Calculated properties

Task: estimate the PBEsol result for the band of the wag of CH2 bonded to two C (mixed with the bend of CH bonded to two C and Ir; C-C stretch of CH2 bonded to two C; the higher in wavenumber of 2 such; one mode per cell) at the reacting site after the step O-H* + Ir(MeCp)(chd) → O-Ir(chd)* + MeCpH (chd = 1,3-cyclohexadiene) on hydroxylated (101) face of α-cristobalite SiO₂ with 4.9 OH nm⁻² present as single silanols (1.6 nm² cell) (remark: such values missed their lab check in r2SCAN+rVV10; the product may have lower forms).
Answer: harmonic wavenumber 1304 cm⁻¹